ζ-dimanganese nitride ([001] axis strained by +2.4%, remaining dimensions unchanged) was studied in DFT-PBEsol, where its total magnetic moment per atom equals 1.4 Bohr magnetons per atom.